r²SCAN predicts that Ge1 Si3 (R3m) has a volume of 21 Å3/atom.